Computed values

- AgCuIrF6 (P42nm): r²SCAN average QTAIM charge of Ag 0.89 e, average QTAIM charge of Cu 1.28 e, average QTAIM charge of Ir 1.83 e, average QTAIM charge of F -0.67 e
- tetragonal Pd<sub>5</sub>HfP (P4/mmm): r²SCAN average QTAIM charge of Hf 1.87 e, average QTAIM charge of Pd -0.36 e, average QTAIM charge of P -0.07 e